Simulation summary

With GW (G0W0 from PBE), we obtain for C6H6BFO2 (P21/c) (+2% biaxial strain in the (010) plane) a calculated VBM–CBM gap of 6.42 eV. Calculations on NbOBr2 (C2) with HSE06+D3 yield a calculated VBM–CBM gap of 1.89 eV. Calculations on Ti4CoAg (P4/mmm) with PBEsol+SOC yield a calculated VBM–CBM gap of 0.00 eV. With HSE03, we obtain for BaNiPb2 (Cmcm) a calculated VBM–CBM gap of 0.00 eV.